First-principles data

1. Hf2ZrSe5Te [Cm]: HSE06+D3(BJ) (remark: doubtful: it includes the strain energy of another functional's geometry) formation energy -1.43 eV per atom
2. CdAt2 [R-3m]: PET-MAD-S 1.6+D3(BJ) (machine-learned potential) formation energy -0.70 eV per atom
3. Hf2BSe MAX phase: SCAN (remark: doubtful: it includes the strain energy of another functional's geometry) formation energy -1.13 eV per atom
4. magnesium niobium boride (MgNb2B6) [P6/mmm, #191]: vdW-DF3-opt1 (remark: doubtful: it includes the strain energy of another functional's geometry) formation energy -0.61 eV per atom
5. GaSb3SeTe5 [Pm, #6]: LDA formation energy -0.15 eV per atom
6. Ba3SrCd2S6 [Cm]: vdW-DF formation energy -1.88 eV per atom
7. TaAu2Al [P63/mmc]: PET-OMat-S (machine-learned potential) formation energy 0.00 eV per atom
8. intermetallic MgCu6In [P-6m2, #187]: PET-OMAD-S (machine-learned potential) formation energy -0.03 eV per atom
9. intermetallic TaW3Mo4 [Pmmm, #47]: HSE06 formation energy -0.09 eV per atom
10. scandium hafnium nitride (ScHfN2) [P63/mmc, #194]: r2SCAN formation energy -2.04 eV per atom
11. Ti4C2SnP [P-6m2]: SCAN formation energy -1.01 eV per atom
12. Bi2SO6 [Ccce, #68]: LDA (remark: doubtful: it includes the strain energy of another functional's geometry) formation energy -1.72 eV per atom
13. Ca2Pt2Sn [Immm]: AM05 (remark: doubtful: it includes the strain energy of another functional's geometry) formation energy -0.86 eV per atom
14. AgSbS [Pnma, #62]: PBEsol formation energy -0.07 eV per atom
15. intermetallic Ti3Mo3PtAl [R3, #146]: r2SCAN+D3(BJ) formation energy -0.43 eV per atom
16. zirconium copper sulfide (ZrCu3S4) [I-42m, #121]: PBEsol formation energy -0.66 eV per atom
17. CaAlSiN3 [P21, #4]: r2SCAN formation energy -1.53 eV per atom
18. lead germanide (PbGe5) [P3m1, #156]: revTPSS (remark: doubtful: it includes the strain energy of another functional's geometry) formation energy 0.17 eV per atom
19. magnesium scandium carbide (Mg2Sc6C) [Fm-3m, #225]: LDA formation energy -0.20 eV per atom
20. platinum palladium silicide (Pt4Pd3Si) [I4/mmm, #139]: BEEF-vdW formation energy -0.20 eV per atom
21. ordered GaAs0.25Sb0.75 [Pmm2, #25]: PET-MAD-S 1.6 (machine-learned potential) formation energy -0.27 eV per atom
22. MgAlAsO [Pca21, #29]: LDA formation energy -1.63 eV per atom
23. intermetallic Ca2ZnNi2 [Immm, #71]: vdW-DF-cx formation energy -0.25 eV per atom
24. intermetallic HfTiMnIr [P4mm, #99]: r2SCAN+rVV10 (remark: doubtful: it includes the strain energy of another functional's geometry) formation energy -0.64 eV per atom
25. Al4BNSb4 [R3m, #160]: PBEsol formation energy 0.13 eV per atom
26. Mg2Zn3O5 [Imm2]: MACE-MPA-0 (machine-learned potential) formation energy -2.04 eV per atom
27. zinc blende BeTe: HSE06 (remark: doubtful: it includes the strain energy of another functional's geometry) formation energy -0.49 eV per atom
28. zirconium zinc silicide (Zr2ZnSi2) [C2/c, #15]: r2SCAN formation energy -0.78 eV per atom
29. titanium iron boride (Ti2FeB6) [R-3m, #166]: LDA (remark: doubtful: it includes the strain energy of another functional's geometry) formation energy -0.67 eV per atom
30. Mg3Zn2HgS6 [P3m1]: vdW-DF (remark: doubtful: it includes the strain energy of another functional's geometry) formation energy -1.20 eV per atom
31. ordered Cs2S0.5Se0.5 [R-3m, #166]: PBEsol formation energy -1.08 eV per atom
32. intermetallic ScPd4AlGa2 [P4/mmm, #123]: r2SCAN formation energy -0.81 eV per atom